[r2SCAN+rVV10] Sb3Se4 [C2/m, No. 12]: work function of the most stable termination of the lowest-energy surface = 5.29 eV